Computed values

formula; symmetry; system; theory; remark; computed smallest direct gap [eV]
InGe₂SbS₅; -; isolated sheet, +2.4% biaxial strain in its plane; HSE06@PBE; -; 1.201
ordered Hf₀.₅Zr₀.₅Se₂; P-4m2; -; HSE06@PBE; doubtful: the step to a band edge, which was taken from another method's bands, may not hold here; 1.183